DFT (PBEsol) predicts that CdZn3SeTe3 (R3m) (at 2 GPa) (remark: doubtful) has a one-third of the trace of the high-frequency dielectric tensor of 8.676 and a mean long-wavelength refractive index of 2.946.
r2SCAN meta-GGA gives AgAu2In (P4/mmm) a mean atomic volume of 18 Å³ per atom.
r2SCAN meta-GGA gives AsBaGe2PRu4Sr (Amm2, no. 38) a mean atomic volume of 20 Å³ per atom.
SOGGA predicts that Al2CuLiO4 (R-3m, no. 166) (2 + 2 superlattice) has a formation enthalpy of -2.3 eV atom⁻¹.
r²SCAN+rVV10+SOC predicts that Mg3Sc4Ti (P4/mmm, no. 123) has a density of states within about 0.2 eV of the Fermi energy of 0.901 states/eV per atom.
DFT (PBEsol) predicts that Ge2LaPt2 (I4/mmm, no. 139) (on the lattice of LaNi2Ge2) has a ρ_0 × λ (∥ c) of 9.021 10⁻¹⁶ Ω m².
r2SCAN meta-GGA predicts that KLaIn2Br6 (R3) (on the lattice of KYIn2Br6) (remark: doubtful: two programs disagree under PBEsol) has a calculated smallest valence-to-conduction band gap at the same k-point of 3.159 eV.
MACE-MPA-0 (machine-learned potential) gives AlAuCuHf (F-43m, no. 216) a bulk modulus B of 133 GPa.